According to r²SCAN, a neutral vacancy on the sulfur sublattice (VS) in Y2NiS (space group Cmcm, #63) has a change in total cell magnetization due to one vacancy of 0.00 μ_B. At the r²SCAN level, a neutral vacancy on the sulfur sublattice (VS) in Ca6Cd2As2S5 (space group R-3m, #166) shows a change in total cell magnetization due to one vacancy of 0.00 μ_B. At the r2SCAN+rVV10 level, a neutral vacancy on the sulfur sublattice (VS) in 1T-zirconium disulphide (space group P-3m1, #164) shows a change in total cell magnetization due to one vacancy of 0.00 μ_B. At the r²SCAN level, a neutral vacancy on the carbon sublattice (VC) in W5ReC6 (space group P-62m, #189) shows a change in total cell magnetization due to one vacancy of 0.00 μ_B. At the r²SCAN level, a neutral vacancy on the oxygen sublattice (VO) in PdZrO4 (space group P2/c, #13) shows a change in total cell magnetization due to one vacancy of 0.00 μ_B. At the r2SCAN+U level, a neutral vacancy on the oxygen sublattice (VO) in ZnMn12Al7Si11O44(AsO4) (space group P1, #1) shows a change in total cell magnetization due to one vacancy of 0.00 μ_B.